First-principles data

compound	case	theory	remark	thermochemical reaction threshold ΔE(0 K) [eV]
gas-phase ion-pair formation e⁻ + V(OMe) → V⁺ + OCH3⁻ + e⁻	-	CCSD(T)//ωB97X-D3(BJ)	not checked against measurements	9.20
the gas-phase dissociative ionization e⁻ + ZrClI → ZrI + Cl⁺ + 2 e⁻	-	CCSD(T)//ωB97X-D3(BJ)	not checked against measurements; a ground state's spin is unsure	18.32
AlH(OSiH3)⁻ + H dissociation channel of electron attachment to an isolated AlH2(OSiH3) molecule	-	ωB97M-V//ωB97X-D3(BJ)	not checked against measurements	2.24
Pt⁻ production from gas-phase PtI by electron attachment with I atom loss	-	CCSD(T)//ωB97X-D3(BJ)	not checked against measurements; includes a large, rough spin-orbit shift	0.37
gas-phase ion-pair formation e⁻ + CoMe(CO)3 → Co(CO)3⁺ + CH3⁻ + e⁻	-	ωB97M-V//ωB97X-D3(BJ)	not checked against measurements; far from the other functionals; a ground state's spin is unsure	8.41
the gas-phase dissociative electron attachment e⁻ + MoCl(CO) → Mo(CO) + Cl⁻	-	PBE0-D3(BJ)//ωB97X-D3(BJ)	not checked against measurements	1.23
the gas-phase dissociative ionization e⁻ + InMe(OtBu) → In(OtBu)⁺ + CH3 + 2 e⁻	-	r2SCAN-D4//ωB97X-D3(BJ)	not checked against measurements	8.70
gas-phase reaction e + CaI → I⁺ + Ca + 2e	-	ωB97M-V//ωB97X-D3(BJ)	not checked against measurements	12.92
the gas-phase dissociative ionization e⁻ + BMeI2 → BMeI⁺ + I + 2 e⁻	-	r2SCAN-D4//ωB97X-D3(BJ)	not checked against measurements	10.00
electron-impact dissociative attachment of AlH2(AsH3) gas forming AlH(AsH3) and H⁻	-	ωB97M-V//ωB97X-D3(BJ)	not checked against measurements	1.39
the gas-phase dissociative electron attachment e⁻ + B2Br4 → BBr2BBr + Br⁻	parent molecule: diboron tetrabromide	PBE0-D3(BJ)//ωB97X-D3(BJ)	not checked against measurements	0.59
ionizing collision of an electron with a free CFCl2I molecule producing CFCl2 + I⁺ + 2e	-	ωB97M-V//ωB97X-D3(BJ)	-	12.14
ionizing collision of an electron with a free MoH5 molecule producing MoH4 + H⁺ + 2e	-	B2GP-PLYP-D3(BJ)//ωB97X-D3(BJ)	not checked against measurements	15.64
electron-induced ion-pair dissociation of gaseous Ru(CO)4(NH3) into CO⁺ and Ru(CO)3(NH3)⁻	-	ωB97M-V//ωB97X-D3(BJ)	not checked against measurements	14.81
the gas-phase dissociative ionization e⁻ + SbHBr2 → SbHBr⁺ + Br + 2 e⁻	-	CCSD(T)//ωB97X-D3(BJ)	not checked against measurements	10.96
the gas-phase dissociative ionization e⁻ + SiHClI → SiClI + H⁺ + 2 e⁻	-	r2SCAN-D4//ωB97X-D3(BJ)	not checked against measurements	15.85